[OFR2] CoCuSn4 in P4/mmm, (101) surface, 14.4 Å slab: E_vac − EF = 4.25 eV
[HSE06 hybrid DFT] ZrFe4Si2 in P42/mnm, (001) surface, 9.2 Å film: E_vac − EF = 4.46 eV
[mBEEF] Pt3Si4Zr2 in Cmce, (110) surface, 10.1 Å slab: E_vac − EF = 4.71 eV
[r2SCAN meta-GGA] Ag2Cu7 in P-31m, (11-20) surface, 6.8 Å slab: E_vac − EF = 4.47 eV
[r2SCAN+SOC] Nb5Ta2 in R-3m, (0001) surface, 13.3 Å slab: E_vac − EF = 3.89 eV
[HSE06 hybrid DFT] Ga2NbV2, (001) surface slab, ~10 Å thick ({110} of the parent tetragonal lattice) (remark: doubtful): E_vac − EF = 3.19 eV
[TASK] β-PtO2 in Pnnm, (001) surface, 6.3 Å film: E_vac − EF = 5.37 eV
[HSEsol] CoGaGe, (110) surface slab, ~10 Å thick, indexed on the ordered crystal's axes: E_vac − EF = 4.80 eV
[WC] BaIn2Ir in Cmcm, (001) surface, 8.1 Å slab: E_vac − EF = 3.53 eV
[r2SCAN meta-GGA] IrPt3 in P4/nmm, (100) surface, 6.9 Å slab: E_vac − EF = 5.01 eV
[HSE06 hybrid DFT] AuNi2Zn in Pmmn, (100) surface, 4.2 Å slab: E_vac − EF = 4.89 eV
[r2SCAN+D4+SOC] Ag5BiMg4 in P4/mmm, (110) surface, 4.8 Å slab: E_vac − EF = 3.80 eV
[HSE06 hybrid DFT] La2Pd2Pt in Immm, (001) surface, 8.0 Å slab: E_vac − EF = 2.21 eV
[rev-vdW-DF2] CoGaRuV in P4mm, (110) surface, 8.4 Å slab: E_vac − EF = 4.92 eV
[HSE06 hybrid DFT] Ag2RhSr4 in C2/m, (110) surface, 4.4 Å slab (remark: doubtful): E_vac − EF = 2.31 eV
[HSE06 hybrid DFT] Ca2O3Sc in Immm, (001) surface, 14.8 Å slab: E_vac − EF = 3.44 eV
[r2SCAN meta-GGA] NZr2 in P-3m1, (10-10) surface, 8.5 Å slab: E_vac − EF = 3.24 eV
[r2SCAN meta-GGA] CrMnNb2 in Fm-3m, (110) surface, 6.5 Å slab: E_vac − EF = 4.47 eV
[HSE06 hybrid DFT] CuRu4Ti5 in P4/m, (110) surface, 14.4 Å slab: E_vac − EF = 3.81 eV
[rVV10] Ir3V2Zn in P4/mmm, (101) surface, 10.7 Å slab: E_vac − EF = 4.68 eV
[r2SCAN+rVV10] CrHfS2Te2 in P2/m, two-dimensional structure, 2-layer-thick film: E_vac − EF = 5.62 eV
[vdW-DF] Ti5WCo4 in P4/mmm, (101) surface, 11.8 Å film: E_vac − EF = 3.49 eV
[DFT (PBEsol)] CoFe4 in P-3m1, (0001) surface, 19.2 Å slab: E_vac − EF = 5.33 eV
[HSE06 hybrid DFT] CoNi4Pt2, (100) surface slab, ca. 8 Å thick, in the ordered crystal's own setting, outermost Pt sites occupied by Fe: E_vac − EF = 3.95 eV